{"formula": "BaCoTe3", "sg": "P63/mmc", "xc": "r²SCAN", "formation energy [eV per atom]": -0.71}